Calculated properties

formula & space group & case & method & remark & surface energy [J/m²] \\
\hline
Mg2Ir2Si & P4/mbm & (100) surface, 12.2 Å film & HSE & doubtful: it includes the strain energy of another functional's geometry & 2.00 \\
orthorhombic intermetallic KAu$_{3}$Sn$_{3}$(100) surface & No. 59 & 7.0 Å thick & HSE12s & doubtful: it includes the strain energy of another functional's geometry & 0.46 \\
tetragonal intermetallic Hf$_{2}$CuIn(100) surface & No. 139 & 11.0 Å thick & r2SCAN+rVV10 & doubtful: it includes the strain energy of another functional's geometry & 1.99 \\
monoclinic intermetallic InAuNiSn(010) surface & No. 12 & 8.3 Å thick & r²SCAN & - & 1.02 \\
MgZn2S3 & I-4m2 & (100) surface, 3.8 Å film & r2SCAN+D4 & doubtful: it includes the strain energy of another functional's geometry & 0.58 \\
AlB2-type magnesium diboride(10-11) surface & No. 191 & 8.5 Å thick & r²SCAN & - & 1.94 \\
tetragonal Hf$_{2}$Sb (hafnium antimonide) & No. 139 & (001) surface, 4.7 Å thick & DFT-LDA & doubtful: it includes the strain energy of another functional's geometry & 2.44 \\
monoclinic Pt$_{2}$GeSi$_{2}$(010) surface & No. 11 & 3.6 Å thick & GGA-PBEsol & - & 1.16 \\
GaO & Immm & (010) surface, 6.0 Å film & r2SCAN+D3(BJ) & - & 0.76 \\
cubic intermetallic PdAl$_{2}$(110) surface & No. 225 & 10.4 Å thick & HSE & doubtful: it includes the strain energy of another functional's geometry & 1.37 \\
orthorhombic Ti$_{3}$SiC(001) surface & No. 62 & 5.9 Å thick & HISS & doubtful: it includes the strain energy of another functional's geometry & 2.64 \\
orthorhombic intermetallic TiCoAl$_{4}$(010) surface & No. 38 & 7.8 Å thick & EAM (force field) & - & 1.15 \\